Task: estimate the r2SCAN with a full core hole result for an O atom (neighbours Zn at 1.85 Å (which has 4 O), In at 2.04 Å (5 O), In at 2.04 Å (6 O)) in amorphous In-Zn-O with In:Zn = 5:1 (quenched, defect-free, sample ID 4, 1 eV broadening applied, energy calibrant: measured ZnO peak) (remark: such values missed their lab check; a learned potential made the glass).
Answer: onset of the O K-edge absorption (where the cross-section reaches 0.25 Mb) 531.58 eV, centroid of the O K-edge absorption (over 528 to 548 eV) 538.59 eV and peak energy of the O K-edge absorption (the only peak) 534.1 eV

Q: What does PBEsol at r2SCAN's lattice give for the Si–Te complex (Si_As–Te_As) in ZB GaAs (Cs-symmetric defect, net charge 0)?
A: The mean distance from Si to 4 Ga neighbours (for the defect's Si, 64-site cell, one k-point) is 2.366 Å.